Computed values

Calculations on a neutral missing oxygen atom (v_O) (next to 2 Ge and 1 Si) in ordered Ge0.5Si0.5O2 (No. 109) (supercell size: 48 atoms) with DFT (r2SCAN) yield a calculated widest DOS gap near the Fermi level EF of 3.609 eV and a calculated energy gap between occupied and unoccupied states of 3.609 eV.